First-principles data

inverse perovskite Ba₃GeO (Pnma) / r²SCAN / density: 5.35 g/cm³ / energy relative to competing phases: -29 meV atom⁻¹ / cohesive energy: 4.08 eV atom⁻¹
monoclinic NaMo₂O₅ (C2/m) / r2SCANh / density: 5.23 g/cm³ / energy relative to competing phases: 163 meV atom⁻¹